{"formula": "BaCu₂O₂", "sg": "I4₁/amd, #141", "case": "Ti dopant on a Ba site, 25% Ti-doped", "xc": "r²SCAN", "mean distance from the doped site to its 6 nearest neighbours [Å]": 2.022, "change in volume per atom [%]": -8.689}
{"formula": "La₃Zn₂Ga", "sg": "Cmmm, #65", "case": "neutral missing Ga atom, supercell size: 24 atoms", "xc": "r2SCAN+SOC", "density of states within about 0.4 eV of the Fermi level [states/eV per atom]": 0.943}
{"formula": "Cd₂Zn₆S₅Te₃", "sg": "P3m1, #156", "xc": "HSE06", "lattice constant a [Å]": 4.096, "lattice constant c [Å]": 27.07}
{"formula": "RbAgC₂(110) surface", "sg": "P4/mmm, #123", "case": "15.8 Å thick film", "xc": "HISS", "remark": "doubtful: it includes the strain energy of another functional's geometry", "surface energy [J/m²]": 0.14}
{"formula": "BaAg₂Bi₂(100) surface", "sg": "P4/nmm, #129", "case": "4.9 Å thick film", "xc": "HSE06", "remark": "doubtful", "density of states within about 0.2 eV of the Fermi level [states/eV per atom]": 0.217}
{"formula": "Ti2Ag", "sg": "I4/mmm", "case": "(100) surface, 4.4 Å film", "xc": "r²SCAN", "density of states within about 0.2 eV of the Fermi level [states/eV per atom]": 1.478}
{"formula": "La₅YSb₆(010) surface", "sg": "C2/m, #12", "case": "13.6 Å thick film", "xc": "PBEsol", "work function [eV]": 3.47}
{"formula": "V3Rh7", "sg": "C2/m", "case": "(100) surface, 13.3 Å film", "xc": "PBEsol", "density of states within about 0.2 eV of the Fermi level [states/eV per atom]": 0.935}